Formula & Space group & System & Method & Remark & Defect formation energy [eV] \\
\hline
Ga5AlAs2Sb4 & Pm & neutral Ga vacancy (site 1 of 5), 24-atom cell, from the pure elements & LDA & doubtful: it includes the strain energy of another functional's geometry & 2.28 \\
Sb₂SeTe₂ & P-1, #2 & neutral Se(Te) defect (site 3 of 3), 30-atom cell, μi = μi(pure element) & PET-OMat-S+D3(BJ) (machine-learned potential) & - & -0.31 \\
HgAg₂GeTe₄ & I-4, #82 & neutral V(Hg) defect, 32-atom cell, μi = μi(pure element) & LDA & - & 1.02 \\
Ga₂Au₂Sr & P4/nmm, #129 & neutral V(Ga) defect (5-fold site), 30-atom cell, μi = μi(pure element) & r²SCAN & - & 1.14 \\
Ni₂Si₃ & P6₃/mmc, #194 & neutral V(Si) defect (6-fold site), Si-rich environment, 40 atoms per supercell & r²SCAN & - & 2.42 \\
AlGa₂Sb₃ & Cm, #8 & neutral V(Ga) defect, 36-atom cell, μi = μi(pure element) & r2SCAN+D3(BJ)+SOC & doubtful: it includes the strain energy of another functional's geometry & 2.49 \\
Ni₂VSi₃ & P-4m2, #115 & neutral Cᵢ defect, 24-atom cell, μi = μi(pure element) & GGA-PBEsol & - & 1.47 \\
Ga₄V₂Mg & I4/mmm, #139 & neutral Vac(Mg) defect, 28-atom cell, μi = μi(pure element) & HSE06 & doubtful: it includes the strain energy of another functional's geometry & 0.11 \\
Pd₂Pt₉Ti & P4/mmm, #123 & neutral Ti(Pt) defect (site 1 of 4), 24-atom cell, μi = μi(pure element) & HSE06 & doubtful: it includes the strain energy of another functional's geometry & -1.04 \\
Al₂Ga₃ScN₆ & P-4m2, #115 & neutral Oᵢ defect, 48-atom cell, μi = μi(pure element) & r²SCAN & - & -0.26 \\
Hg₃Cd₃S₂Te₄ & Pm, #6 & neutral V(Cd) defect (next to 4 Te), 24-atom cell, μi = μi(pure element) & PET-MAD-S 1.6 (machine-learned potential) & - & 2.15 \\
BiSbTe & Pnma, #62 & neutral Bi(Te) defect, 24-atom cell, μi = μi(pure element) & LDA & doubtful: it includes the strain energy of another functional's geometry & 0.63 \\
Ca₂Cs₂PAs & P4mm, #99 & neutral V(Cs) defect (next to 4 As, 4 Ca, 4 Cs and 2 P), 48-atom cell, μi = μi(pure element) & r2SCAN+D4 & - & 2.18 \\
CaPt2ZnSi & P4/nmm & neutral Pt vacancy (5-fold site), 30-atom cell, from the pure elements & GGA-PBEsol & - & 2.25 \\
Ti₄N & Cmmm, #65 & neutral V(Ti) defect (14-fold site), Ti-rich environment, 30 atoms per supercell & r²SCAN & - & 3.36 \\
Cd₆STe₅ & P3m1, #156 & neutral V(Cd) defect (site 4 of 6), 36-atom cell, μi = μi(pure element) & MACE-MPA-0 (machine-learned potential) & - & 1.81 \\